First-principles data

Task: estimate the r²SCAN result for a Cu$_{\mathrm{Rh}}$ center (next to 12 Rh) in cubic Rh$_7$Y (space group #225) (substituted fraction x = 1/28).
Answer: a-axis length 7.798 Å, average nearest-neighbor distance at the 12-coordinate dopant site 2.770 Å and ΔV/V (per-atom volumes) -0.102 %

Task: estimate the GGA-PBEsol result for tetragonal Co$_3$Cu$_3$Fe$_2$ (space group #115).
Answer: a-axis length 3.556 Å and c-axis lattice parameter 6.930 Å

Task: estimate the HSE result for an As$_{\mathrm{Sb}}$ center in tetragonal Al$_3$InSb$_4$ (space group #121) (doped with 25% arsenic).
Answer: a-axis length 6.142 Å, c-axis lattice parameter 12.25 Å, average nearest-neighbor distance at the 4-coordinate dopant site 2.537 Å and ΔV/V (per-atom volumes) -5.724 %

Q: What does r²SCAN give for an I$_{\mathrm{S}}$ center (site 1 of 2) in tetragonal CS$_3$Y$_4$ (space group #139) (substituted fraction x = 1/12)?
A: The a-axis length is 5.495 Å, the c-axis lattice parameter is 10.96 Å, the average nearest-neighbor distance at the 6-coordinate dopant site is 3.005 Å and the ΔV/V (per-atom volumes) is 2.443 %.

Q: What does r²SCAN give for an Al$_{\mathrm{Co}}$ center in tetragonal CoMoTiV (space group #99) (substituted fraction x = 1/8)?
A: The a-axis length is 3.065 Å, the c-axis lattice parameter is 5.986 Å, the average nearest-neighbor distance at the 14-coordinate dopant site is 2.820 Å and the ΔV/V (per-atom volumes) is 2.669 %.

Task: estimate the r²SCAN result for triclinic Ba$_8$Pt$_4$Sr (space group #2).
Answer: a-axis length 4.601 Å, length of lattice vector b 11.51 Å and c-axis lattice parameter 11.77 Å

Q: What does r²SCAN give for a Ni$_{\mathrm{Co}}$ center in cubic CoGaMo (space group #216) (substituted fraction x = 1/8)?
A: The a-axis length is 5.587 Å, the average nearest-neighbor distance at the 8-coordinate dopant site is 2.435 Å and the ΔV/V (per-atom volumes) is 0.267 %.

Task: estimate the r²SCAN result for triclinic Ag$_2$F$_8$PdSn (space group #2).
Answer: a-axis length 4.819 Å, length of lattice vector b 5.245 Å, c-axis lattice parameter 7.209 Å, mass density 5.443 g/cm^3, average nearest-neighbor distance 2.039 Å and minimum interatomic distance 1.956 Å